## sublimation Ga2(C8H18As)2(Et)4(s) → Ga2(C8H18As)2(Et)4(g) (C8H18As has SMILES CC(C)(C)[As-]C(C)(C)C), molecular solid, P2/c, 2 f.u. per primitive cell, assumed isostructural with the indium analogue
rev-vdW-DF2 results
remark: this method missed its lab check on differences between like compounds; probably too high, as the crystal has no thermal expansion or disorder
ΔS_subl (T = 298 K, P = 1 bar): 254 J/(mol K)

## Co(C5H5)2 in the solid state, molecular solid, P21/c, 2 f.u. per primitive cell, assumed isostructural with the iron analogue
rev-vdW-DF2 results
remark: this method missed its lab check on differences between like compounds; probably too high, as the crystal has no thermal expansion or disorder; the crystal's vibrations may need more k-points
ΔS_subl (T = 298 K, P = 1 bar): 182 J/(mol K)

## solid In(C9H19N)(C3HF6O)3 (C9H19N has SMILES CC1(C)CCCC(C)(C)N1, C3HF6O has SMILES [O-]C(C(F)(F)F)C(F)(F)F), molecular crystal, sp. gr. P21/c, Z(primitive) = 4
rev-vdW-DF2 results
remark: this method missed its lab check on differences between like compounds; probably too high, as the crystal has no thermal expansion or disorder; a very soft mode may overstate the entropy and pressure
ΔS_subl (T = 298 K, P = 1 bar): 282 J/(mol K)

## sublimation 1/3 Al3(NMe2)3H6(s) → AlC2H8N(g), molecular crystal, sp. gr. P21/c, Z(primitive) = 4
rev-vdW-DF2 results
remark: this method missed its lab check on differences between like compounds; probably too high, as the crystal has no thermal expansion or disorder
ΔS_subl (T = 298 K, P = 1 bar): 191 J/(mol K)

## sublimation 1/2 Ga2(dmae)2Cl4(s) → GaC4Cl2H10NO(g), molecular crystal, sp. gr. P21/c, Z(primitive) = 2
rev-vdW-DF2 results
remark: this method missed its lab check on differences between like compounds; probably too high, as the crystal has no thermal expansion or disorder
ΔS_subl (T = 298 K, P = 1 bar): 212 J/(mol K)

## Ti(NO3)4 in the solid state, molecular crystal, sp. gr. P21/c, Z(primitive) = 4
rev-vdW-DF2 results
remark: this method missed its lab check on differences between like compounds; probably too high, as the crystal has no thermal expansion or disorder
ΔS_subl (T = 298 K, P = 1 bar): 202 J/(mol K)

## solid In(iPr-guan)3, molecular crystal, sp. gr. P-1, Z(primitive) = 2
rev-vdW-DF2 results
remark: this method missed its lab check on differences between like compounds; probably too high, as the crystal has no thermal expansion or disorder
ΔS_subl (T = 298 K, P = 1 bar): 255 J/(mol K)

## solid In(acac)(Me)2, molecular crystal, sp. gr. P-1, Z(primitive) = 2
rev-vdW-DF2 results
remark: this method missed its lab check on differences between like compounds; probably too high, as the crystal has no thermal expansion or disorder
ΔS_subl (T = 298 K, P = 1 bar): 222 J/(mol K)